When the reaction O-SnBr3* + NH3 → O-SnBr2(NH2)* + HBr (co-reactant's ligand exchange; following O-H* + SnBr4 → O-SnBr3* + HBr; the grafted Sn is bonded to one O of the surface) on α-cristobalite SiO2(101) with 4.9 single silanols per nm² (1.63 nm² cell) is calculated with rev-vdW-DF2//r2SCAN+rVV10 (remark: not checked against measurements), the E(pre-reaction complex) − E(surface) − E(gas-phase reactant) is -1.14 eV, the E_rxn (non-interacting reactants to non-interacting products) is 0.69 eV, the overall reaction energy at the most favourable site found (isolated reactants → isolated products) is 0.64 eV, the reaction energy ΔE from non-interacting reactants to adsorbed products, desorption not included is 0.23 eV and the volatile by-product desorption energy is 0.46 eV.

We ran r2SCAN on r2SCAN+rVV10 geometries on intact adsorbed GaEt3 on bare Rh(111) slab (coverage = 1.01/nm2) (remark: at best metastable, as a reacted form is lower) and found that its work function after adsorption is 3.93 eV.